{"compound": "Rb5CuSb2", "space_group": "R-3m", "method": "PET-OMat-S+D3(BJ) (machine-learned potential)", "heat of formation [eV/atom]": -0.32}
{"compound": "CoAg intermetallic", "space_group": "P3̄m1, No. 164", "method": "r2SCAN+rVV10", "remark": "doubtful: it includes the strain energy of another functional's geometry", "heat of formation [eV/atom]": 0.27}